PtPdPb4 in P4/mmm
functional: HSE06
cell volume per atom: 25.5 A^3/atom

triclinic MoNbW8 in No. 2
functional: r²SCAN+SOC
cell volume per atom: 16.1 A^3/atom

SnGeSi in P3m1
functional: HISS+SOC
calculated minimum direct band gap: 0.190 eV

tetragonal ZnNiIrTa in No. 119
functional: PBEsol
formation energy: -0.42 eV atom⁻¹

orthorhombic Al2AuPt2Zr3Mg in No. 38
functional: PET-OMat-S (machine-learned potential)
cell volume per atom: 18.6 A^3/atom

tetragonal GeSe2 (germanium diselenide) in No. 92
functional: r²SCAN50+SOC
calculated band gap Eg: 4.30 eV
lab value: GeSe2 (amorphous): optical gap = 2.18 eV (298 K, Tauc gap)

Ba2Mg2TeSe3 in Pm
functional: PBEsol
cell volume per atom: 28.2 A^3/atom

rhombohedral antimony telluride, shear strain of +3.6% between the [1-100] and [11-20] directions
functional: MACE-MPA-0+D3(BJ) (machine-learned potential)
lowest q = 0 optical phonon frequency ν_opt (minus sign if imaginary): 54.17 cm⁻¹

rhombohedral ZnHg2MgS4 in No. 160
functional: PBEsol
reciprocal of the direction-averaged inverse hole effective mass: 0.210 m₀
G_VRH: 18.48 GPa
Young's modulus (Voigt–Reuss–Hill average): 50.45 GPa
C11: 91.01 GPa
C12: 48.51 GPa

orthorhombic SnTaTi2 in No. 40
functional: MACE-MPA-0 (machine-learned potential)
cell volume per atom: 18.1 A^3/atom

Nb2W3Mo4 in P-3m1
functional: HSE06
cell volume per atom: 16.0 A^3/atom

L10 NiMn in No. 123
functional: r2SCAN
DOS within ~0.4 eV of EF: 0.679 states/eV per atom
maximum zone-centre phonon frequency ω_max of the modelled cell: 264.5 cm⁻¹
largest on-site spin moment: 3.735 μ_B

tetragonal Ni5SbTe2 in No. 139
functional: r²SCAN+rVV10
lowest q = 0 optical phonon frequency ν_opt (minus sign if imaginary): 69.27 cm⁻¹

GeSi3 in P2/m, -0.5% biaxial strain in the (010) plane
functional: HSE06
maximum first-shell bond length around silicon: 2.404 Å
strain perpendicular to the (010) plane: 0.226 %

hexagonal AlPdZr in No. 194
functional: PET-OMat-S (machine-learned potential)
remark: without LO-TO splitting
highest phonon wavenumber at q = 0 (without LO–TO splitting): 280 cm⁻¹

triclinic ZrSnI4Cl2 in No. 2
functional: CAM-B3LYP
calculated band gap Eg: 4.47 eV

tetragonal In4AuCuSc6 in No. 139, (001) plane strained biaxially by -3%
functional: PBEsol
lowest q = 0 optical phonon frequency ν_opt (minus sign if imaginary): 43.39 cm⁻¹

tetragonal NbLiK2O4 in No. 82
functional: PBEsol
calculated minimum direct band gap: 4.461 eV

orthorhombic PdTi5 in No. 65, ε_[100] = +2%, uniaxial
functional: HSE06
DOS within ~0.2 eV of EF: 0.868 states/eV per atom
strain energy Es: 2.498 meV/atom
uniaxial tensile stress (negative in compression): 2.753 GPa

cubic Ag3Pt in No. 221, ε_[111] = +3%, uniaxial
functional: AM05
DOS within ~0.2 eV of EF: 0.303 states/eV per atom
strain energy Es: 6.654 meV/atom
uniaxial tensile stress (negative in compression): 4.803 GPa

monoclinic BiAlO3 in No. 12, under biaxial strain of +2% in the (001) plane, other dimensions fixed
functional: MS1
calculated band gap Eg: 2.72 eV

TiRu2Ge in Fm-3m
functional: LDA
cell volume per atom: 13.3 A^3/atom

monoclinic Cu3LiO2 in No. 3
functional: r2SCAN
mass per unit volume: 5.086 g/cm^3
mean nearest-neighbour (NN) spacing: 1.823 Å
length of lattice vector a: 4.174 Å
length of lattice vector b: 4.294 Å
c-axis lattice parameter: 8.369 Å
lattice parameter β (conventional cell): 91.79 °

triclinic AlInHg2I4 in No. 1, (001) plane strained biaxially by +2.25%
functional: PBEsol
length of lattice vector a: 6.876 Å
length of lattice vector b: 6.988 Å
c-axis lattice parameter: 7.272 Å
mass per unit volume: 5.741 g/cm^3
mean nearest-neighbour (NN) spacing: 2.749 Å
shortest center-to-vertex distance in the Al coordination polyhedron: 2.537 Å